| Crystal | Symmetry | Method | Density [g/cm³] | Mean distance to the nearest neighbour [Å] | Lattice constant a [Å] | Lattice constant b [Å] | Lattice constant c [Å] | Β of the conventional cell [°] |
|---|---|---|---|---|---|---|---|---|
| AuAlSe2 | P2/c | HSE06 hybrid DFT | 7.191 | 2.461 | 7.259 | 3.789 | 6.450 | 96.26 |